DFT results

DFT-r2SCAN gives the (110) surface of FeCr2Se4 (C2/m) (13.6 Å film) a vacuum work function of 5.02 eV.
DFT-HSE06 predicts that the (010) facet of Ta₁₀Nb₃ (P1̄) (10.8 Å film) has a vacuum work function of 3.85 eV.